- hexagonal YMg<sub>2</sub>Cu<sub>9</sub> in P6<sub>3</sub>/mmc, DFT-r2SCAN optimised crystal structure: r2SCAN + Boltzmann transport with a constant mean free path (remark: not checked against measurements) orbital MR (B ⊥ I, Bλ = 100 T nm, three-axis average) 11 %, orbital MR (B ⊥ I, Bλ = 1000 T nm, three-axis average) 180 %, relative resistivity change from orbital motion in a longitudinal magnetic field, averaged over three axes at Bℓ = 100 T nm 5.3 %, relative resistivity change from orbital motion in a longitudinal magnetic field, averaged over three axes at Bℓ = 1000 T nm 58 %